optB88-vdW on rev-vdW-DF2 geometries predicts that an ordered monolayer of the carboxylic acid C5H10O2 (R-COOH → RCOO* + H*, R = butyl, H* on a surface anion) on bare (001) surface of the monoclinic polymorph of WO3 (remark: not checked against measurements; a small difference, which magnifies errors; at one density or more, protons moved, so the layer isn't quite the equation's product) has a reaction energy per added molecule (on going from 1.84 to 3.69 per nm², negative if favourable) of -1.7 eV.
r2SCAN+rVV10//rev-vdW-DF2 gives CH2CHCH2* → CH2CCH2* + H* on Ir(211) (remark: the same calculation in rev-vdW-DF2 missed its lab check) an activation barrier from the adsorbed reactant of 0.71 eV.
ωB97M-V//ωB97X-D3(BJ) gives gaseous AuBr2 (name: gold dibromide) (remark: a ground state's spin is unsure; the ion may have a lower form) a change in the cation's energy on relaxing from the neutral's geometry (the cation is rearranged) of -0.30 eV.
rev-vdW-DF2 gives an adlayer of NH3 on the Al termination of Al3Ta(110) (1.4 nm² of surface per periodic cell) (remark: not checked against measurements) a mean adsorption energy per adsorbate (negative if bound) (0.7 per nm²) of -0.86 eV, a mean adsorption energy per adsorbate (negative if bound) (2.9 per nm²) of -0.72 eV, a mean adsorption energy per adsorbate (negative if bound) (4.3 per nm²) of -0.65 eV and a mean adsorption energy per adsorbate (negative if bound) (5.7 per nm²) of -0.55 eV.
B3LYP-D4/C-PCM predicts that the fourth transition state in the aqueous cleavage of the Si-N bond of Si(NH2)2F-NHSiH3 (a cluster model of silicon nitride) by acid hydrolysis with H3O⁺ (1 further explicit water, etchant at 1 mol/L, associative path; at this point: Si-N breaks) has a Si-N distance (bond to the leaving group) of 3.083 Å and a magnitude of the imaginary frequency of 110 cm-1.
ωB97X-D3(BJ) predicts that gaseous Mo(EtCp)(CO)2(NO) (name: dicarbonyl(ethylcyclopentadienyl)(nitrosyl)molybdenum) has a Hirshfeld charge on the Mo atom of 0.35 e, a Hirshfeld charge on the ethylcyclopentadienyl ligand of 0.00 e, a Hirshfeld charge on each carbonyl ligand of -0.08 e and a Hirshfeld charge on the nitrosyl ligand of -0.20 e.
r²SCAN gives the Σ13 (320)[001] symmetric tilt grain boundary in rock-salt TiN (remark: not checked against measurements) a work of separation of 2.26 J/m².
ωB97M-V//ωB97X-D3(BJ) predicts that the gas-phase dissociative ionization e⁻ + FeBr(CO) → FeBr⁺ + CO + 2 e⁻ (remark: not checked against measurements) has a thermochemical threshold energy at 0 K of 9.31 eV.
ωB97M-V//ωB97X-D3(BJ) predicts that gaseous Mg(allyl) (name: (allyl)magnesium) has a Mg 3s share of the extra electron's orbital in the relaxed anion of 88 %, a C 2p share of the extra electron's orbital in the relaxed anion of 5 %, a share of the extra electron's orbital in the relaxed anion that lies outside the free atoms' occupied shells of 6 % and a root-mean-square radius of the extra electron's orbital in the relaxed anion of 2.3 Å.
DD-PBE0 on HSE06 geometries gives a C substitutional on O (CO) in HfZrO4 (Pc) (polar orthorhombic phase, Hf and Zr in alternate (001) planes, charge -1, spin 1/2, on the O site with 2 Hf and 2 Zr at a mean 2.19 Å, about C1 symmetry, nucleus: Hf with 7 O at 2.04 to 2.25 Å, 4.23 Å from the atom with the most spin) (remark: this charge is never the stable one; the isotropic part lacks core polarization) an isotropic ¹⁷⁷Hf hyperfine coupling a of 10.2 MHz and an axial ¹⁷⁷Hf hyperfine coupling b (A∥ = a + 2b) of 0.63 MHz.
HSE06 on r2SCAN geometries predicts that an O atom (bonded to 1 In and 2 Ga at 1.82 to 2.29 Å) in low-density non-crystalline InGaZnO4 (mass density 5.24 g/cm³) (defect-free quenched configuration #3) (remark: such values missed their lab check; a learned potential made the glass) has a quadrupole coupling C_Q of ¹⁷O of 4.90 MHz.
r2SCAN+rVV10 gives Mo(110) covered with two pseudomorphic monolayers of W (remark: the added element's arrangement is assumed) a work function of 4.96 eV.
r2SCAN on r2SCAN+rVV10 geometries gives silicon substituted for hafnium at the head-to-tail 90° domain wall on the (011) plane of HfO2 (space group Pca2_1) (twin domains related by (a,c,b), b and c interchanged, defect charge 0, site (0.5, 0.5, 0) of the nonpolar parent cell, 74 Å² of wall per defect) (remark: not checked against measurements; the wall slides freely from some places) a binding energy to the wall (positive if they attract) of 1.015 eV.
ωB97M-V//ωB97X-D3(BJ) predicts that the gas-phase dissociation SnCl2(OtBu)⁻ → SnCl2 + OtBu⁻ (remark: not checked against measurements) has a dissociation energy at 0 K of 3.40 eV.
rev-vdW-DF2//r2SCAN+rVV10 gives the etch reaction SnF4(s) + HCOOH(g) → SnF3(HCOO)(g) + HF(g) of bulk SnF4 (I4/mmm) (remark: only r2SCAN+rVV10 has a lab check's verdict) an overall reaction energy per atom removed of 1.29 eV.
r2SCAN+rVV10 predicts that the etch step (*Si)GeHF2 + HCl(g) → *SiH + GeHClF2(g) (HCl breaking the last Ge-Si back bond) on H/Si(111) at a coverage of one H on every top-layer Si atom (computational cell spanning 1.15 nm² in the surface plane) has a change in the cell's outward dipole (at the transition state, from the surface before the step) of -0.05 e Å, a Hirshfeld charge of the reacting Si atom (at the transition state) of 0.05 e, a Hirshfeld charge of the reacting Ge atom (at the transition state) of 0.47 e, a Hirshfeld charge of the reacting Cl atom (at the transition state) of -0.17 e, a Hirshfeld charge of the reacting H atom (at the transition state) of -0.01 e and a change in the cell's outward dipole (after the step, with any gaseous product gone, from the surface before the step) of 0.28 e Å.